DFT results

With DFT-PBEsol, we obtain for Co3Pt6CuNi2 (space group C2/m, No. 12) a CoPt2Cu–CoPt2Ni mixing energy (R-3m endmembers as reference) of 6.872 meV atom⁻¹, a ν_VRH of 0.305, a longitudinal wave speed cL in a polycrystal of 4.966 km/s, a transverse elastic wave velocity in the polycrystal of 2.629 km/s and a Debye temperature ΘD from the average sound velocity of 371.1 K.